Simulation summary

Formula	System	Functional	Remark	Transition level (+5/+3) above E_v [eV]	Transition level (+5/+3) below E_c [eV]
rhombohedral barium titanate	Co_i defect	HSE06	a lower state may be missing; less sure for a partly filled d or f shell; an unsure finite-size correction; the carriers may be the host's own; a charge may not be stable; the host's gap is unsure; this method missed its lab check	0.39	3.77